First-principles data

1. alpha-Al4SiC4, (0001) in-plane biaxial strain of +0.75%: DFT-HSE06 (remark: without LO-TO splitting) highest optical phonon frequency at Γ 930 1/cm
2. In2AlBAs4 [Amm2], lattice fixed to that of In2AlBP4: PET-OMAD-S (machine-learned potential) (remark: without LO-TO splitting) highest optical phonon frequency at Γ 622 1/cm
3. cadmium mercury telluride (CdHg3Te4) [I-42m]: DFT-PBEsol (remark: without LO-TO splitting) highest optical phonon frequency at Γ 150 1/cm
4. Ti4GaO2S [P-6m2]: DFT-PBEsol (remark: without LO-TO splitting) highest optical phonon frequency at Γ 465 1/cm
5. zirconium indium selenide (ZrInSe) [P4/nmm]: DFT-r2SCAN (remark: without LO-TO splitting) highest optical phonon frequency at Γ 216 1/cm
6. orthorhombic CrB: PET-OMAD-S (machine-learned potential) (remark: without LO-TO splitting) highest optical phonon frequency at Γ 823 1/cm
7. lithium rhodium fluoride (LiRhF4) [Cmmm], uniaxial strain ε = +1.2% along [010]: Hartree-Fock+SOC (remark: without LO-TO splitting) highest optical phonon frequency at Γ 609 1/cm
8. CrB-type VB [Cmcm]: PET-OMAD-S (machine-learned potential) (remark: without LO-TO splitting) highest optical phonon frequency at Γ 781 1/cm
9. BaSrAs2 [P-6m2]: DFT-PBEsol (remark: without LO-TO splitting) highest optical phonon frequency at Γ 198 1/cm
10. MgTiPd2 intermetallic [Fm-3m]: SevenNet-0 (machine-learned potential) (remark: without LO-TO splitting) highest optical phonon frequency at Γ 240 1/cm
11. löllingite (FeAs2): DFT-HSE06 (remark: without LO-TO splitting) highest optical phonon frequency at Γ 367 1/cm
12. MoPtNi2 intermetallic [I-4m2]: EAM (force field) (remark: without LO-TO splitting) highest optical phonon frequency at Γ 254 1/cm
13. TiMo2Se6 [P3m1]: rVV10 (remark: without LO-TO splitting) highest optical phonon frequency at Γ 319 1/cm
14. RhSn2 intermetallic [Fm-3m], (001) in-plane biaxial strain of +1%: DFT-r2SCAN (remark: without LO-TO splitting) highest optical phonon frequency at Γ 157 1/cm
15. Cu3In3SiSe8 [P-4]: DFT-r2SCAN (remark: without LO-TO splitting) highest optical phonon frequency at Γ 413 1/cm
16. lithium selenide (LiSe) [P-1]: DFT-PBEsol (remark: without LO-TO splitting) highest optical phonon frequency at Γ 355 1/cm
17. titanium molybdenum aluminum nitride (Ti2MoAlN2) [Imm2], pressure: 16 GPa: DFT-PBEsol (remark: without LO-TO splitting) highest optical phonon frequency at Γ 730 1/cm
18. Ba2AsI [R3m]: DFT-PBEsol (remark: without LO-TO splitting) highest optical phonon frequency at Γ 144 1/cm
19. aluminum indium arsenide (Al5InAs6) [P-31m], uniaxial strain ε = -3% along [1-100]: PET-OMat-S (machine-learned potential) (remark: without LO-TO splitting) highest optical phonon frequency at Γ 279 1/cm
20. Rb2PdF3Cl [Amm2]: DFT-r2SCAN (remark: without LO-TO splitting) highest optical phonon frequency at Γ 507 1/cm
21. Al7P2As3Sb2 [R3m]: DFT-r2SCAN (remark: without LO-TO splitting) highest optical phonon frequency at Γ 447 1/cm
22. chromium palladium platinum nitride (Cr6PdPtN2) [Fm-3m], applied [001]–[110] shear of +6.75%: DFT-r2SCAN (remark: doubtful: the cells may be in different spin or electronic states, so their differences needn't come from the stated change; without LO-TO splitting) highest optical phonon frequency at Γ 945 1/cm
23. strontium gallium nitride (SrGaN) [P4/nmm], uniaxial strain ε = -2% along [100]: DFT-PBEsol (remark: without LO-TO splitting) highest optical phonon frequency at Γ 678 1/cm
24. SrVP2O8 [C2/m]: DFT-r2SCAN (remark: without LO-TO splitting) highest optical phonon frequency at Γ 1184 1/cm
25. cesium rubidium tin oxide (CsRbSn2O3) [R-3m]: HISS (remark: without LO-TO splitting) highest optical phonon frequency at Γ 730 1/cm
26. iron nickel zinc nitride (FeNi2ZnN) [P4/mmm]: DFT-HSE06 (remark: doubtful: the cells may be in different spin or electronic states, so their differences needn't come from the stated change; without LO-TO splitting) highest optical phonon frequency at Γ 654 1/cm
27. CuAu2 intermetallic [C2/m]: EAM (force field) (remark: without LO-TO splitting) highest optical phonon frequency at Γ 168 1/cm
28. gallium aluminum antimonide (Ga2AlSb3) [I-4m2], uniaxial strain ε = +1.2% along [100]: DFT-r2SCAN (remark: without LO-TO splitting) highest optical phonon frequency at Γ 331 1/cm
29. LiInSSe [I2_12_12_1], uniaxial strain ε = -3% along [100]: DFT-PBEsol (remark: without LO-TO splitting) highest optical phonon frequency at Γ 375 1/cm
30. hafnium manganese oxide (HfMn2O6) [P-31m]: DFT-PBEsol (remark: not the ground state; without LO-TO splitting) highest optical phonon frequency at Γ 761 1/cm
31. Y2ZnPt3 intermetallic [R-3m]: HISS (remark: without LO-TO splitting) highest optical phonon frequency at Γ 249 1/cm
32. TiRhNi2 intermetallic [I4/mmm]: MACE-MPA-0 (machine-learned potential) (remark: without LO-TO splitting) highest optical phonon frequency at Γ 217 1/cm